Simulation summary

We ran DFT-LDA on Y2Ru2O7 (Fd-3m) and found that its net magnetic moment μ is 0.1 μ_B/atom.

We ran r2SCAN+rVV10 on TiReS2Se2 (No. 156) (cell parameters taken from SnReS2Se2) and found that its net magnetic moment μ is 0.1 μ_B/atom.

When NaMnVF6 (No. 102) (-0.5% equibiaxial strain in (001)) is calculated with DFT (PBEsol), the net magnetic moment μ is 0.8 μ_B/atom.

When MnPtAgPb (P4/nmm) is calculated with DFT (PBEsol), the net magnetic moment μ is 1.0 μ_B/atom.